First-principles data

ωB97M-V//ωB97X-D3(BJ) predicts that the gas-phase ion-pair dissociation e⁻ + BCl2(NH2) → BCl(NH2)⁺ + Cl⁻ + e⁻ (remark: not checked against measurements) has a 0 K thermochemical threshold energy of 8.36 eV.
ωB97M-V//r2SCAN+rVV10 predicts that SiH4 on the (0001) face of low-quartz SiO2 bearing 9.7 geminal silanol groups per nm² (molecularly adsorbed at 0.70 per nm²) (remark: the same calculation in r2SCAN+rVV10 missed its lab check) has a ΔE_ads (negative means binding) of -0.22 eV.
r2SCAN+rVV10 predicts that an m-HfO2 (100) slab in vacuum (P21/c, 6 cation layers) (H2O coverage of 2 per 27 Å² on each side) (remark: this method missed its lab check) has a surface energy (mean of both faces, relative to the crystal and free H2O at 0 K) of -0.08 J/m^2 and an E_ads per H2O on the clean slab (negative if exothermic) of -1.940 eV.
ωB97M-V//ωB97X-D3(BJ) predicts that the gas-phase dissociative ionization e⁻ + RuCp(SiH3)(CO)2 → Ru(SiH3)(CO)2 + Cp⁺ + 2 e⁻ (remark: not checked against measurements) has a 0 K thermochemical threshold energy of 12.92 eV.
r2SCAN+rVV10 predicts that the perovskite polymorph of BaSnO3 ((001) layer biaxially strained by +1%, P4/mmm space group) (remark: not checked against measurements) has an energy of the strained cell relative to the stress-free cell of 14.1 meV per formula unit and a mean in-plane stress σ∥ (tension positive) of 3.2 GPa.
harmonic transition-state theory on r2SCAN+rVV10//rev-vdW-DF2 gives the reaction SiH2Cl2* → SiH2Cl* + Cl* on Co/Si-terminated CoSi(100) precovered with 8.5 Cl per nm² (1.17 nm² cell) (remark: the same calculation in rev-vdW-DF2 missed its lab check on clean surfaces' barriers; the surface itself rearranges; it may split as it lands; the layer rearranges into a higher form than its reference, and a lower one may exist; the slab's lower magnetic state isn't used) a log10 kf(200 °C) in s⁻¹ of -16.3, a log10 kf(300 °C) in s⁻¹ of -11.7 and a log10 kf(400 °C) in s⁻¹ of -8.4.
ωB97M-V//r2SCAN+rVV10 with a CCSD(T) cluster correction predicts that the etch step (*Si)2(*SiH)SiF + H2O(g) → (*Si)2SiF(OH) + *SiH2 (H2O breaking the Si-Si dimer bond) on Si(100)-(2×1) slab fully H-capped at the dimers, one H per dimer atom (cell area 1.18 nm²) (remark: not checked against measurements) has an adsorption energy of the unreacted molecule (negative = exothermic) of -0.28 eV and a ΔE_rxn (separated reactants → product) of -1.17 eV.
transition-state theory on optB88-vdW//r2SCAN+rVV10 predicts that the reaction Mo(cht)(CO)3 → C10H7MoO3* + H* (by C-H scission; Mo(cht)(CO)3 = tricarbonyl(cycloheptatriene)molybdenum) on bare W(110) (1.13 nm² cell, gas at 10 Pa) (remark: r2SCAN+rVV10 missed its lab check on sticking probabilities) has a common logarithm of the rate coefficient for the reverse process (per second) at 250 °C of 3.4 and a log10 of the reaction probability per surface collision at 250 °C of 0.0.
scalar-relativistic CCSD(T) gives an isolated system of one neutral helium atom and one neutral palladium atom (pair energy minus the sum of the isolated-atom energies, lowest state found) (remark: not checked against measurements) an interaction energy at a separation of 0.7 Å of 65.07 eV, an interaction energy at a separation of 0.8 Å of 38.91 eV, an interaction energy at a separation of 0.9 Å of 23.51 eV, an interaction energy at a separation of 1 Å of 14.14 eV, an interaction energy at a separation of 1.1 Å of 8.393 eV and an interaction energy at a separation of 1.2 Å of 4.885 eV.
r2SCAN predicts that zinc blende AlN doped with Zr on 12.5% of cation sites, charge-compensated by cation vacancies on 4.17% of cation sites (relaxed lattice parameters and positions (zero stress), one Al40Zr6N48 SQS, no configurational averaging) (remark: the same calculation in HSE06 missed its lab check) has a calculated band gap (counting any defect levels) of 2.12 eV.
PBE0-D3(BJ)//ωB97X-D3(BJ) gives the gas-phase dissociative ionization e⁻ + SnCl2(OMe) → SnCl2 + OCH3⁺ (rearranged) + 2 e⁻ (remark: not checked against measurements) a 0 K thermochemical threshold energy of 8.59 eV.
r2SCAN with HSE06 band edges + a polaron self-interaction correction gives Ba on the Ga site in β-gallium oxide in C2/m, monoclinic (4i Wyckoff site, 4 O neighbours, mean distance 1.85 Å) (remark: this method missed its lab check on levels) a zero-phonon line for electron capture in charge state 0 of 2.40 eV, a relaxation energy for electron capture in charge state 0 of 1.26 eV, a mean energy of the phonons coupled to electron capture by a center of charge 0 of 59 meV, a lower limit of the Huang-Rhys parameter for electron capture at q = 0 of 21.2, a classical electron capture barrier ΔEb (initial charge 0) of 0.26 eV and a full width at half maximum of the emission band at 300 K for electron capture at charge 0 of 0.71 eV.